Calculated properties

surface step Rh(acac)3* → Rh(CH₃C(O)CHC(CH₂)O)(acac)2* + H* on a slab of Rh(211) carrying 5.6 preadsorbed CO per nm², 1.78 nm² cell, acac: acetylacetonate by optB88-vdW//rev-vdW-DF2 (remark: the same calculation in rev-vdW-DF2 missed its lab check on clean surfaces' barriers; any barrier to entering the layer is left out) => apparent activation barrier, referenced to the gas-phase reactant -2.02 eV